the reaction CH3C(C)CHC(CH3)CH2O* + O* → CH3C(C)CHC(CH3)CHO* + OH* on Ru(10-11) by harmonic transition-state theory on r2SCAN+rVV10//rev-vdW-DF2 (remark: the same calculation in rev-vdW-DF2 missed its lab check on barriers) => log10 of the forward rate constant in site⁻¹ s⁻¹ at 200 °C and unit coverages -2.4, log10 of the forward rate constant in site⁻¹ s⁻¹ at 300 °C and unit coverages 0.4, log10 of the forward rate constant in site⁻¹ s⁻¹ at 400 °C and unit coverages 2.4, log10 k_b (s⁻¹ per site, unit coverages) at 300 °C -3.0
elementary step Al(CH3O)Cl2* + * → Al(CH3O)Cl* + Cl* on Al3Ta(110) with Al termination by harmonic transition-state theory on r2SCAN+rVV10//rev-vdW-DF2 (remark: the same calculation in rev-vdW-DF2 missed its lab check on barriers) => 200 °C forward rate constant, log10(k/s⁻¹) 6.1, 300 °C forward rate constant, log10(k/s⁻¹) 7.3, 400 °C forward rate constant, log10(k/s⁻¹) 8.2, log10 k_b (s⁻¹ per site, unit coverages) at 300 °C 12.6, reactive sticking coefficient at 300 °C (log10) 0.0
the reaction cyclo[C(CH3)(NCH3)N(CH3)SiH]* → SiHC(CH3)(NCH3)2* on Ir(111) by harmonic transition-state theory on optB88-vdW//rev-vdW-DF2 (remark: the same calculation in rev-vdW-DF2 missed its lab check on barriers; a bond is so stretched that an adsorbate may be little more than its pieces; only an estimate, as no saddle converged; a reactant or product has no intact minimum; further bonds break past the saddle) => 200 °C forward rate constant, log10(k/s⁻¹) -2.3, 300 °C forward rate constant, log10(k/s⁻¹) 0.1, 400 °C forward rate constant, log10(k/s⁻¹) 1.8
the reaction cyclo[C(CH2CH3)(SiH3)CHCHCHCH]* → (EtCp)* + SiH3* on Si-terminated CoSi2(111) by harmonic transition-state theory on rev-vdW-DF2 (remark: this method missed its lab check on barriers) => 200 °C forward rate constant, log10(k/s⁻¹) 5.0, 300 °C forward rate constant, log10(k/s⁻¹) 6.3, 400 °C forward rate constant, log10(k/s⁻¹) 7.2, log10 k_b (s⁻¹ per site, unit coverages) at 300 °C -3.7, reactive sticking coefficient at 300 °C (log10) -6.1
CH2C(O)CHC(a) → CHC(O)CHC(a) + H(a) on the Mo(110) facet by harmonic transition-state theory on r2SCAN+rVV10//rev-vdW-DF2 (remark: the same calculation in rev-vdW-DF2 missed its lab check on barriers) => 200 °C forward rate constant, log10(k/s⁻¹) 5.2, 300 °C forward rate constant, log10(k/s⁻¹) 6.6, 400 °C forward rate constant, log10(k/s⁻¹) 7.5, log10 k_b (s⁻¹ per site, unit coverages) at 300 °C 5.5
the reaction CH3C* + O* → CH2C* + OH* on Rh(211) by harmonic transition-state theory on rev-vdW-DF2 (remark: this method missed its lab check on barriers) => log10 of the forward rate constant in site⁻¹ s⁻¹ at 200 °C and unit coverages 5.1, log10 of the forward rate constant in site⁻¹ s⁻¹ at 300 °C and unit coverages 6.4, log10 of the forward rate constant in site⁻¹ s⁻¹ at 400 °C and unit coverages 7.3, log10 k_b (s⁻¹ per site, unit coverages) at 300 °C 4.8
*CHCC → *CH + *C2 on the Si-terminated (112) facet of tetragonal-phase MoSi2 by harmonic transition-state theory on rev-vdW-DF2 (remark: this method missed its lab check on barriers; the surface itself rearranges; a much lower path may exist) => 200 °C forward rate constant, log10(k/s⁻¹) -8.8, 300 °C forward rate constant, log10(k/s⁻¹) -5.0, 400 °C forward rate constant, log10(k/s⁻¹) -2.3, log10 k_b (s⁻¹ per site, unit coverages) at 300 °C 2.0
elementary step CHC* + * → C2* + H* on Mo3Si(110) with Si termination by harmonic transition-state theory on r2SCAN+rVV10//rev-vdW-DF2 (remark: the same calculation in rev-vdW-DF2 missed its lab check on barriers) => 200 °C forward rate constant, log10(k/s⁻¹) 4.0, 300 °C forward rate constant, log10(k/s⁻¹) 5.6, 400 °C forward rate constant, log10(k/s⁻¹) 6.8, log10 k_b (s⁻¹ per site, unit coverages) at 300 °C 8.9
elementary step Al(C2H5)Cl* → AlCl* + C2H5* on NiAl(110) with mixed Al/Ni termination by harmonic transition-state theory on r2SCAN+rVV10//rev-vdW-DF2 (remark: the same calculation in rev-vdW-DF2 missed its lab check on barriers) => 200 °C forward rate constant, log10(k/s⁻¹) 5.3, 300 °C forward rate constant, log10(k/s⁻¹) 6.5, 400 °C forward rate constant, log10(k/s⁻¹) 7.3, log10 k_b (s⁻¹ per site, unit coverages) at 300 °C 11.7
elementary step CH3CH2CH* + * → CH3CH2C* + H* on TaSi2(10-12) with Si termination by harmonic transition-state theory on optB88-vdW//rev-vdW-DF2 (remark: the same calculation in rev-vdW-DF2 missed its lab check on barriers) => 200 °C forward rate constant, log10(k/s⁻¹) 9.1, 300 °C forward rate constant, log10(k/s⁻¹) 9.9, 400 °C forward rate constant, log10(k/s⁻¹) 10.4, log10 k_b (s⁻¹ per site, unit coverages) at 300 °C 6.9
elementary step CH3N(CH3)CH2CN(CH2)CH3* → CH3N(CH3)CH2CN(CH)CH3* + H* at the Al/Co-terminated (110) surface of CoAl by harmonic transition-state theory on rev-vdW-DF2 (remark: this method missed its lab check on barriers) => 200 °C forward rate constant, log10(k/s⁻¹) 10.4, 300 °C forward rate constant, log10(k/s⁻¹) 10.9, 400 °C forward rate constant, log10(k/s⁻¹) 11.3, log10 k_b (s⁻¹ per site, unit coverages) at 300 °C 5.9
surface reaction CH2C(C)CH2(ads) → CH2CCH2(ads) + C(ads) on Mo/N-terminated β-Mo2N(001) by harmonic transition-state theory on RPBE//rev-vdW-DF2 => 200 °C forward rate constant, log10(k/s⁻¹) -6.6, 300 °C forward rate constant, log10(k/s⁻¹) -3.1, 400 °C forward rate constant, log10(k/s⁻¹) -0.6, log10 k_b (s⁻¹ per site, unit coverages) at 300 °C -4.6
dissociation of adsorbed CH3CH2CHC into adsorbed CH3CHCHC and adsorbed H on the Si-terminated (021) surface of C49-TiSi2 (indexed with a < c < b) by harmonic transition-state theory on optB88-vdW//rev-vdW-DF2 (remark: the same calculation in rev-vdW-DF2 missed its lab check on barriers) => 200 °C forward rate constant, log10(k/s⁻¹) 5.2, 300 °C forward rate constant, log10(k/s⁻¹) 6.5, 400 °C forward rate constant, log10(k/s⁻¹) 7.5, log10 k_b (s⁻¹ per site, unit coverages) at 300 °C 4.5
CH3CHNCH3* → CH3CNCH3* + H* on the Al-terminated θ-CuAl2(001) surface by harmonic transition-state theory on optB88-vdW//rev-vdW-DF2 (remark: the same calculation in rev-vdW-DF2 missed its lab check on barriers) => 200 °C forward rate constant, log10(k/s⁻¹) 3.0, 300 °C forward rate constant, log10(k/s⁻¹) 4.9, 400 °C forward rate constant, log10(k/s⁻¹) 6.2, log10 k_b (s⁻¹ per site, unit coverages) at 300 °C 9.1, reactive sticking coefficient at 300 °C (log10) 0.0
the reaction BHOC(CH3)(CHC(CH3)(O))* → acac* + BH* on Cu(111), acac: acetylacetonate by harmonic transition-state theory on optB88-vdW//rev-vdW-DF2 (remark: the same calculation in rev-vdW-DF2 missed its lab check on barriers) => 200 °C forward rate constant, log10(k/s⁻¹) 1.7, 300 °C forward rate constant, log10(k/s⁻¹) 3.7, 400 °C forward rate constant, log10(k/s⁻¹) 5.1, log10 k_b (s⁻¹ per site, unit coverages) at 300 °C 9.9
elementary step SiHI3* → SiHI2* + I* at the Ni/Si-terminated (111) surface of NiSi by harmonic transition-state theory on RPBE//rev-vdW-DF2 (remark: the saddle is mainly another motion than the bond's breaking; further bonds break past the saddle; the reactant is unbound in this method, so this means little) => 200 °C forward rate constant, log10(k/s⁻¹) 10.6, 300 °C forward rate constant, log10(k/s⁻¹) 11.0, 400 °C forward rate constant, log10(k/s⁻¹) 11.2